DFT results

According to LDA, the (101) surface of Sc4HfCu5 [P4/mmm] (9.4 Å film) (remark: doubtful: it includes the strain energy of another functional's geometry) has a surface energy per unit area of 2.01 J/m².

According to r²SCAN+D3(BJ)+SOC, the (100) surface plane of HgZn4Te5 [I-4m2] (8.7 Å film) (remark: doubtful: it includes the strain energy of another functional's geometry) has a surface energy per unit area of 0.39 J/m².